Simulation summary

compound; space group; case; method; remark; average electron effective mass [m0]
CdSiCS; #156; -1.5% uniaxial strain along [0001], other dimensions held; PW91; -; 0.32
ordered Ti0.5Zr0.5O2; #59; -; LDA; doubtful; 0.87